CCHCCO* dissociation into CCHC* and CO* on Ru(10-15) was studied in rev-vdW-DF2, where its C–C distance at the transition state (breaking bond) equals 1.77 Å, its abs(ν_imag) at the TS, rigid slab equals 372 cm⁻¹, its total net Bader charge of the adsorbed species in the TS geometry equals -1.03 e and its zero-point energy contribution to the forward activation barrier equals -0.04 eV.

Within r²SCAN, a Ga atom (neighbours O at 1.88, 1.90, 1.93 and 1.99 Å; H at 1.67 Å; nearest metal Zn at 2.93 Å; 1.67 Å from the defect) at interstitial H (charge -1; as H on metal; nearest metals Ga at 1.7 Å, Ga at 2.0 Å, Zn at 2.9 Å, Ga at 2.9 Å and Ga at 3.4 Å) in reduced-density amorphous InGaZnO4 (ρ = 5.53 g cm⁻³) (remark: not checked against measurements; a learned potential made the glass; usually not the lowest form at this charge; includes a lasting rearrangement of the glass; without the cell's charged background, about 0.2 eV higher per unit of positive charge; with the core hole its sign may differ) is found to have an initial-state Ga 1s binding energy relative to the average for gallium in the defect-free film of -0.01 eV and a Ga 1s BE shift (initial state only, same atom, defective minus pristine) of -0.30 eV.